Computed values

PET-OMat-S (machine-learned potential) predicts that TaNbCr4 in I-4m2 has a volume of 13.9 Å^3/atom. optB88-vdW predicts that neutral Zn_i in ZnHg5SeTe5 in P1, #1 (36-atom supercell, elemental reference states) (remark: doubtful: it includes the strain energy of another functional's geometry) has a defect formation enthalpy ΔH_f of 1.78 eV.